DFT results

At the r2SCAN+U level, CuCoF5 in #71 shows an electron density of states mass of 42 m_e, an effective density of conduction states at 300 K of 6.8e+21 per cm³, a distance to the next conduction band of its spin of 0.19 eV, a hole mass of 1.7 m_e, a hole density of states mass of 6.4 m_e and an effective density of valence states at 300 K of 4.1e+20 per cm³.
At the r2SCAN+rVV10 level, Cs3Bi2 in #15 shows a magnetisation of 0.046 T and a spin polarisation at Fermi level of -99 %.